DFT results

We ran r2SCAN ΔSCF on r2SCAN+rVV10 geometries on a Mo atom (in a molecule with no bond to the surface; bonded to 12 C) of intact adsorbed Mo(C6H6)2 on a-Al₂O₃ (7.2 OH/nm²) (adsorbed at a surface density of 0.90 × 10¹⁴ per cm²) (remark: its lab check passed, but had no case like this; one small patch, and a learned potential made the glass; the surface is metastable, as it has a lower form; its calibration, in a metal, may not carry over; less sure for a transition metal in a compound) and found that its Mo 3d5/2 BE (vs. E_vac of the adsorbate-free surface, one-point calibration to experiment) is 231.91 eV.
When a Mo atom (bonded to 6 F, and to O of the surface) of intact adsorbed MoF6 on hydroxylated β-Ga2O3(010), with 5.8 terminal OH and 5.8 bridging OH per nm² (coverage 0.73 per nm²) is calculated with r2SCAN ΔSCF on r2SCAN+rVV10 geometries (remark: its lab check passed, but had no case like this; its calibration, in a metal, may not carry over; at best metastable, as a reacted form is lower; a bond of the surface opens; less sure, as electrons probably drifted into a level that the hole pulls down; functionals disagree widely; less sure for a transition metal in a compound), the Mo 3d5/2 BE (vs. E_vac of the adsorbate-free surface, one-point calibration to experiment) is 239.97 eV.
When a Mo atom (bonded to 6 C, and to 4 Mo of the surface) of intact adsorbed Mo(C6H6)2 on adsorbate-free Mo(110) (adsorbed at a surface density of 0.89 × 10¹⁴ per cm²) is calculated with RPBE ΔSCF on r2SCAN+rVV10 geometries (remark: its lab check passed, but had no case like this; partly dissociated, with a bond stretched by over 18%; less sure for a transition metal in a compound), the Mo 3d5/2 core-level binding energy relative to E_F (calibrated against one experimental peak) is 227.53 eV and the XPS chemical shift of Mo 3d5/2 from the substrate component is -0.37 eV.
When a Mo atom (in ClMoO2; bonded to 2 O and Cl, and to Ni of the surface) of reacted MoO2Cl2 (split into ClMoO2 (on Ni) and Cl (on Ni)) on adsorbate-free Ni(111) (adsorbed at a surface density of 1.20 × 10¹⁴ per cm²) is calculated with RPBE ΔSCF on r2SCAN+rVV10 geometries (remark: its lab check passed, but had no case like this; its calibration, in a metal, may not carry over; other products may be lower; less sure for a transition metal in a compound), the Mo 3d5/2 core-level binding energy relative to E_F (calibrated against one experimental peak) is 229.30 eV.
We ran RPBE ΔSCF on r2SCAN+rVV10 geometries on a Mo atom (in ClMo; bonded to Cl, and to 3 Ta of the surface) of reacted MoO2Cl2 (split into ClMo (on Ta), 2 × O (on Ta) and Cl (on Ta)) on bare θ-TaN(0001), ending in Ta (adsorbed at a surface density of 1.12 × 10¹⁴ per cm²) (remark: its lab check passed, but had no case like this; the surface is metastable, as it has a lower form; its calibration, in a metal, may not carry over; other products may be lower; less sure for a transition metal in a compound) and found that its Mo 3d5/2 core-level binding energy relative to E_F (calibrated against one experimental peak) is 227.01 eV.
We ran r2SCAN ΔSCF on r2SCAN+rVV10 geometries on a Mo atom (in MoO2; bonded to 2 O, and to 3 O of the surface) of the adsorbed product of the step O-H* + O-MoO2Cl* → (O)2MoO2* + HCl (earlier: MoO2Cl2 binds at O-H and loses Cl as HCl) on hydroxylated m-HfO₂(1̄11) with terminal and bridging OH coverages of 2.3 and 2.3 nm⁻² (adsorbed at a surface density of 0.76 × 10¹⁴ per cm²) (remark: its lab check passed, but had no case like this; its calibration, in a metal, may not carry over; the product may have lower forms; functionals disagree widely; less sure for a transition metal in a compound) and found that its Mo 3d5/2 BE (vs. E_vac of the adsorbate-free surface, one-point calibration to experiment) is 237.00 eV.
We ran PBEsol ΔSCF on r2SCAN+rVV10 geometries on a Mo atom (bonded to 5 Cl, and to Al of the surface) of intact adsorbed MoCl5 on adsorbate-free Al(111) (adsorbed at a surface density of 0.91 × 10¹⁴ per cm²) (remark: its lab check passed, but had no case like this; may be in another magnetic state; its calibration, in a metal, may not carry over; less sure for a transition metal in a compound) and found that its Mo 3d5/2 core-level binding energy relative to E_F (calibrated against one experimental peak) is 227.74 eV.